Computed values

1. YAG (YAG), Be_Y center, chemical potentials referenced to the elemental phases: r²SCAN with HSE06 band edges (remark: not checked against measurements) formation energy (EF = Eg/2) 5.98 eV, thermodynamically stable charge state at EF = E_VBM + Eg/2 -1 e
2. metal-insulator-metal stack of monoclinic (010) HfO2 with (001) TiN electrodes and an additional oxygen dose of 3.7 × 10¹⁴ atoms/cm², N atom (bonded to 5 Ti at 2.04 to 2.11 Å; 2.2 Å from the defect's centre; 4.2 Å into the electrode from the electrode's other outer plane) at a Ti vacancy (4.2 Å into the electrode from the electrode's outer plane) in a stack: LAK ΔSCF on r²SCAN geometries (remark: atoms' shifts narrowly missed their lab check; one small model of the interface) ΔEB(N 1s) relative to the same atom in the defect-free system -0.61 eV
3. TiSi2(001) (Strukturbericht C54, clean surface), O atom (in CH3O; bonded to C, and to Ti of the surface) of reacted SiMe3(OMe) (split into C3H9Si (on Si and Ti) and CH3O (on Ti)), θ = 0.64 nm⁻²: PBEsol ΔSCF on r²SCAN+rVV10 geometries (remark: not checked against measurements; the thin slab distorts; the surface is metastable, as it has a lower form; other products may be lower) core-level O 1s binding-energy shift (relative to O bonded to C and Si in gaseous SiMe3(OMe), after adding the adsorbate-free surface's work function) -2.59 eV
4. Cu on Ga's site with added H near the interface of amorphous HfO2 on amorphous InGaZnO4, 3.1 Å into the amorphous InGaZnO4 from interface 1: HSE06 (remark: one site in one model; the glass itself may hold the carrier; not checked against measurements) Fermi level above the amorphous InGaZnO4 VBM at which charge states +1 and 0 have equal formation energy 0.88 eV
5. zirconium trialuminide (Al3Zr) [I4/mmm, No. 139], freestanding 0.42-nm-thick (110)-oriented thin film, D0₂₃, 3 layers, double-sided Al termination, 300 K, conduction along [1-10]: RPBE on rescaled r²SCAN geometries (remark: not checked against measurements; partly reconstructed from the ideal cut) Sharvin conductance per width GSh/W at a Fermi-level offset of -0.2 eV 3.94 G₀/nm, Sharvin conductance per width GSh/W at a Fermi-level offset of -0.1 eV 3.57 G₀/nm, Sharvin conductance per width GSh/W at a Fermi-level offset of +0.1 eV 2.54 G₀/nm, Sharvin conductance per width GSh/W at a Fermi-level offset of +0.2 eV 2.71 G₀/nm
6. ZnO (P63mc) with Hf on 6.25% of the Zn sites (2.6×10²¹ cm⁻³), periodic array of neutral dopants, at the undoped r2SCAN lattice, site symmetry 3m, no spin-orbit coupling: LAK on r²SCAN geometries (remark: not checked against measurements; another form is close in energy, and other methods may prefer it) band velocity at EF normalised to the undoped value after correction for band folding by the dopant array 0.91, unfolded spectral weight at the Fermi level 76 %, fraction of the band's weight on hafnium at the Fermi surface 4.0 %, wavefunction weight of the undoped band on the replaced atom at kF 2.6 %
7. wet-etch step in which OH⁻(aq) breaks the Si-Si bond of Si(OH)3-Si(GeH3)3 (cluster model of SiGe), plus 3 explicit H2O, etchant conc. 1 M, proceeding associatively: PBE0-D3(BJ)/SMD//B3LYP-D4 (remark: this method missed its lab check) Gibbs free energy of the reactant complex relative to the separated reactants at 25 °C -22.2 kJ mol⁻¹, Gibbs free energy of the first transition state (Si-O bond formation and H transfer) relative to the separated reactants at 25 °C 41.7 kJ mol⁻¹, free energy of intermediate 1 (adduct) at 25 °C with respect to the separated reactants 12.3 kJ mol⁻¹, free energy of intermediate 2, with the bond cleaved and a new group on the centre, relative to the isolated reactants at 25 °C -43.3 kJ mol⁻¹, ΔG(TS3, H transfer) vs. separated reactants at 25 °C -25.2 kJ mol⁻¹, relative Gibbs energy of the post-reaction complex (25 °C, separated reactants as zero) -86.3 kJ mol⁻¹
8. stepped H-covered Si(001)-(2×1) with SB steps of the rebonded type, reaction Ge2H6(g) + H* → GeH3* + GeH4(g) (exchange with a surface group; the molecule's Ge atom gives one of its own H atoms to the leaving group, and takes the surface's) at a surface Si atom that is rebonded to a step, surface supercell of 4.73 nm²: transition-state theory on r²SCAN+rVV10 (remark: not checked against measurements) log10 of the gas-surface reaction rate in s⁻¹ per free site at a reactant gas pressure of 1 Torr and 400 °C -5.7, log10 of the gas-surface reaction rate in s⁻¹ per free site at a reactant gas pressure of 1 Torr and 600 °C -3.6, log10 of the gas-surface reaction rate in s⁻¹ per free site at a reactant gas pressure of 1 Torr and 800 °C -2.2, log10 of the gas-surface reaction rate in s⁻¹ per free site at a reactant gas pressure of 1 Torr and 1000 °C -1.2, log10 k (s⁻¹) for barrier crossing from the adsorbed state, 400 °C 2.3, log10 k (s⁻¹) for barrier crossing from the adsorbed state, 600 °C 4.8